DFT (r2SCAN) run on Au3Cd3In4 (space group Im-3m, no. 229), non-spin-polarized finished: density ρ = 10.18 g/cm^3, atomisation energy per atom = 2.52 eV atom⁻¹, Fermi-level density of states = 0.237 per eV per atom
DFT (r2SCAN) run on PaVO5 (space group Pba2, no. 32) finished: density ρ = 6.30 g/cm^3, energy relative to the most stable decomposition products = 10 meV/atom, atomisation energy per atom = 6.76 eV atom⁻¹
DFT (r2SCAN) run on Au3GaAl8 (space group I4/mmm, no. 139) finished: density ρ = 6.72 g/cm^3, energy relative to the most stable decomposition products = -6 meV/atom, atomisation energy per atom = 3.86 eV atom⁻¹, Fermi-level density of states = 0.22 per eV per atom
DFT (r2SCAN) run on aluminum nitride (space group R-3, no. 148) finished: density ρ = 2.87 g/cm^3, energy relative to the most stable decomposition products = 220 meV/atom, atomisation energy per atom = 5.60 eV atom⁻¹; vs experimental value: AlN (2H, P63mc): density = 3.26 g/cm³; AlN (wurtzite, P63mc): cohesive energy = 5.8 eV per atom
r2SCAN+U run on LiCrSiO4 (space group Cmcm) finished: density ρ = 3.79 g/cm^3, energy relative to the most stable decomposition products = 37 meV/atom
DFT (r2SCAN) run on Ca2BiVO6 (space group Cmc21, no. 36) finished: density ρ = 4.93 g/cm^3, energy relative to the most stable decomposition products = -40 meV/atom, atomisation energy per atom = 5.52 eV atom⁻¹
r2SCAN+rVV10 run on NaLiBi2Se4 (space group R-3m) finished: density ρ = 6.31 g/cm^3, energy relative to the most stable decomposition products = 1 meV/atom, atomisation energy per atom = 3.17 eV atom⁻¹
DFT (r2SCAN) run on LaZr2Si (space group P42/n, no. 86) finished: density ρ = 6.11 g/cm^3, energy relative to the most stable decomposition products = 224 meV/atom, atomisation energy per atom = 5.39 eV atom⁻¹, Fermi-level density of states = 0.83 per eV per atom
DFT (r2SCAN) run on LiPt3 (space group Pm-3m, no. 221) finished: density ρ = 17.23 g/cm^3, energy relative to the most stable decomposition products = 15 meV/atom, atomisation energy per atom = 5.11 eV atom⁻¹, Fermi-level density of states = 0.52 per eV per atom
r2SCAN+rVV10 run on K3InSb2 (space group P21/c, no. 14) finished: density ρ = 3.79 g/cm^3, energy relative to the most stable decomposition products = -17 meV/atom, atomisation energy per atom = 2.41 eV atom⁻¹
DFT (r2SCAN) run on W4CoNiB4 (space group Pmmm, no. 47) finished: density ρ = 14.60 g/cm^3, energy relative to the most stable decomposition products = 1 meV/atom, atomisation energy per atom = 7.03 eV atom⁻¹, Fermi-level density of states = 0.38 per eV per atom
r2SCAN+U run on Cs3VMo2(SO4)6 (space group C2/m) finished: density ρ = 3.52 g/cm^3, energy relative to the most stable decomposition products = 2 meV/atom
DFT (r2SCAN) run on KPa2ZrP4 (space group R-3m) finished: density ρ = 6.27 g/cm^3, energy relative to the most stable decomposition products = 16 meV/atom, atomisation energy per atom = 5.38 eV atom⁻¹, Fermi-level density of states = 0.39 per eV per atom
DFT (r2SCAN) run on Mn2Co8Ir10B (space group R3m, no. 160) finished: density ρ = 15.59 g/cm^3, energy relative to the most stable decomposition products = 101 meV/atom, atomisation energy per atom = 5.83 eV atom⁻¹, Fermi-level density of states = 0.59 per eV per atom
DFT (r2SCAN) run on Tl3ReO5 (space group P21, no. 4) finished: density ρ = 7.34 g/cm^3, energy relative to the most stable decomposition products = 58 meV/atom, atomisation energy per atom = 4.40 eV atom⁻¹
DFT (r2SCAN) run on Al2Si2O7 (space group P21/c, no. 14) finished: density ρ = 3.22 g/cm^3, energy relative to the most stable decomposition products = 37 meV/atom, atomisation energy per atom = 6.43 eV atom⁻¹; vs experimental value: Al2Si2O7 (metakaolinite): density = 2.6 g/cm³ (298 K)
DFT (r2SCAN) run on Zr8C6Sb5 (space group P2/m, no. 10) finished: density ρ = 6.42 g/cm^3, energy relative to the most stable decomposition products = 74 meV/atom, atomisation energy per atom = 6.22 eV atom⁻¹, Fermi-level density of states = 0.23 per eV per atom
DFT (r2SCAN) run on CsKAl6O4N4 (space group C222, no. 21) finished: density ρ = 3.81 g/cm^3, energy relative to the most stable decomposition products = 154 meV/atom, atomisation energy per atom = 5.41 eV atom⁻¹
DFT (r2SCAN) run on NaSr5GeSe5 (space group P2, no. 3) finished: density ρ = 4.25 g/cm^3, energy relative to the most stable decomposition products = 36 meV/atom, atomisation energy per atom = 4.19 eV atom⁻¹
DFT (r2SCAN) run on CsMnN2 (space group Fd-3m, no. 227) finished: density ρ = 5.47 g/cm^3, energy relative to the most stable decomposition products = 71 meV/atom, atomisation energy per atom = 3.70 eV atom⁻¹, Fermi-level density of states = 0.44 per eV per atom
DFT (r2SCAN) run on AgCu2O4 (space group C2/m, no. 12) finished: density ρ = 6.14 g/cm^3, atomisation energy per atom = 3.60 eV atom⁻¹, Fermi-level density of states = 0.334 per eV per atom
DFT (r2SCAN) run on Li4CaGd4Mg3Si4O16F8 (space group P1, no. 1) finished: density ρ = 4.75 g/cm^3, energy relative to the most stable decomposition products = 21 meV/atom, atomisation energy per atom = 5.95 eV atom⁻¹
r2SCAN+rVV10 run on Bi2MgO4 (space group R-3m, no. 166) finished: density ρ = 8.16 g/cm^3, energy relative to the most stable decomposition products = 377 meV/atom, atomisation energy per atom = 4.06 eV atom⁻¹
r2SCAN+rVV10 run on Mg9Zn2O10(OH)F (space group P2/m) finished: density ρ = 4.07 g/cm^3, energy relative to the most stable decomposition products = 20 meV/atom, atomisation energy per atom = 4.98 eV atom⁻¹
r2SCAN+rVV10 run on MgHg4SeS4 (space group I-4) finished: density ρ = 6.72 g/cm^3, energy relative to the most stable decomposition products = 51 meV/atom, atomisation energy per atom = 2.46 eV atom⁻¹
DFT (r2SCAN) run on Lu2Ni2In (space group Cmmm, no. 65) finished: density ρ = 10.16 g/cm^3, energy relative to the most stable decomposition products = -28 meV/atom, atomisation energy per atom = 4.63 eV atom⁻¹, Fermi-level density of states = 0.48 per eV per atom
r2SCAN+U run on Cu3Nb2O8 (space group P-1) finished: density ρ = 5.59 g/cm^3, energy relative to the most stable decomposition products = 16 meV/atom
PBE0 run on Ca16Si7PoO32 (space group Pm, no. 6) finished: density ρ = 3.30 g/cm^3, energy relative to the most stable decomposition products = 24 meV/atom
optB86b-vdW run on gallium monochloride (space group Cmcm, no. 63) finished: density ρ = 3.58 g/cm^3, energy relative to the most stable decomposition products = 15 meV/atom
hybrid DFT (HSE06) run on PbGe7O16 (space group C2, no. 5), non-spin-polarized finished: density ρ = 4.11 g/cm^3
DFT (r2SCAN) run on CaLaSc3RuSn2 (space group P4/mmm, no. 123) finished: density ρ = 5.21 g/cm^3, energy relative to the most stable decomposition products = -11 meV/atom, atomisation energy per atom = 4.61 eV atom⁻¹, Fermi-level density of states = 0.27 per eV per atom
DFT (r2SCAN) run on LiSc3Sb2Te2 (space group R-3m, no. 166) finished: density ρ = 5.15 g/cm^3, energy relative to the most stable decomposition products = 13 meV/atom, atomisation energy per atom = 4.16 eV atom⁻¹, Fermi-level density of states = 0.13 per eV per atom